DFT results

Formula, Theory, Remark, Static k value
"amorphous ZnO-SiO₂-Ga₂O₃ (29.9 mol% SiO₂ and 7 mol% Ga₂O₃, balance ZnO)", r2SCAN, a learned potential made the glass, 10.1